DFT results

Q: What does r2SCAN+rVV10 give for a Co_{Sb} center in stibnite (antimony sulfide) (Wyckoff position 4c, coordinated by 5 S at an average distance of 2.70 Å) (remark: this charge state isn't settled)?
A: The shortest Co–S bond length, q = +5 is 2.17 angstrom, the cobalt displacement from the lattice site in the +5 charge state is 0.73 angstrom, the shortest Co–S bond length, q = 0 is 2.17 angstrom, the cobalt displacement from the lattice site in the 0 charge state is 0.46 angstrom, the shortest Co–S bond length, q = -1 is 2.32 angstrom and the cobalt displacement from the lattice site in the -1 charge state is 0.48 angstrom.

Task: estimate the DD-RSH-CAM result for a Co_{i} center in triclinic Ge4Se3S (space group P-1) (chemically ordered alloy) (remark: this charge state isn't settled).
Answer: shortest Co–S bond length, q = +2 2.36 angstrom, shortest Co–S bond length, q = +1 2.31 angstrom, shortest Co–S bond length, q = 0 2.35 angstrom and shortest Co–S bond length, q = -1 2.33 angstrom